wurtzite ZnO (P63mc), Ag on Zn's site, charge +1, spin 1, about Cs symmetry, nucleus: Zn with 4 O at 1.95 to 2.01 Å, 3.41 Å from the atom with the most spin, mean of 2 alike / r²SCAN on HSE06 geometries / C_Q(⁶⁷Zn): 8.69 MHz / Voronoi spin population of the atom: 0.009 electrons